Computed values

According to DD-PBE0 on HSE06 geometries, the Ti_Al–Sc_Al center in wurtzite aluminum nitride (No. 186) (charge -1, spin 1, about Cs symmetry, nucleus: Ti with 4 N at 2.03 to 2.22 Å, part of the defect and with the most spin) (remark: not checked against measurements) has a ⁴⁷Ti QCC of 15.8 MHz.

At the HSE level, the point defect Ti_Hf in HfSiO4 (hafnium orthosilicate) (No. 141) (charge +1, spin 1/2, about C1 symmetry, nucleus: Ti with 7 O at 1.93 to 2.23 Å, part of the defect, 2.82 Å from the atom with the most spin) (remark: not checked against measurements) shows a ⁴⁷Ti QCC of 30.9 MHz and a ηQ of 0.16.

At the HSE level, the Ti_Si–Cl_C center in 4H-silicon carbide (4H polytype, charge +2, spin 1/2, on the quasi-cubic site of C and the quasi-cubic site of Si, about Cs symmetry, nucleus: Ti with 4 C at 1.96 to 2.34 Å, 1 Cl at 2.42 Å and 1 Si at 2.62 Å, part of the defect and with the most spin) (remark: not checked against measurements) shows a ⁴⁷Ti QCC of 51.6 MHz and a ηQ of 0.52.

At the PBEsol on HSE06 geometries level, Os on Ti's site in rutile TiO2 (P42/mnm) (charge -1, spin 1/2, about C2h symmetry, nucleus: Ti with 6 O at 1.87 to 2.05 Å, 2.84 Å from the atom with the most spin, mean of 2 alike) (remark: not checked against measurements) shows a ⁴⁷Ti QCC of 11.7 MHz.

At the HSE level, Ti on Hf's site next to Zr on Hf's site in HfO2 (Pca21) (charge +1, spin 1/2, about C1 symmetry, nucleus: Ti with 7 O at 1.88 to 2.27 Å, part of the defect, 2.15 Å from the atom with the most spin) (remark: not checked against measurements; a lower, rearranged state exists; the electron may be partly the host's own) shows a ⁴⁷Ti QCC of 30.7 MHz and a ηQ of 0.89.

According to PBEsol on HSE06 geometries, the Ti_Ga–Ca_Ga center in beta-gallium(III) oxide (No. 12) (charge +1, spin 1/2, on the Ga site with 6 O at a mean 2.00 Å and the Ga site with 6 O at a mean 2.00 Å, about C1 symmetry, nucleus: Ti with 6 O at 1.81 to 2.11 Å, part of the defect, 5.12 Å from the atom with the most spin) (remark: not checked against measurements) has a ⁴⁷Ti QCC of 13.1 MHz.

At the HSE level, the point defect Co_Ti in antiferrodistortive STO (charge -1, spin 2, about C1 symmetry, nucleus: Ti with 6 O at 1.87 to 2.06 Å, 3.88 Å from the atom with the most spin) (remark: not checked against measurements; the ground state is unsure; some of the distortion may be the host's own; the sign means little, as η is near 1) shows a ⁴⁷Ti QCC of -4.91 MHz and a ηQ of 0.95.

According to HSE, the Ti_Zr–Ca_Zr center in monoclinic zirconium dioxide (charge -1, spin 1/2, about C1 symmetry, nucleus: Ti with 6 O at 1.84 to 2.15 Å, part of the defect, 2.83 Å from the atom with the most spin) (remark: not checked against measurements; this charge is never the stable one) has a ⁴⁷Ti QCC of -18.2 MHz and a ηQ of 0.62.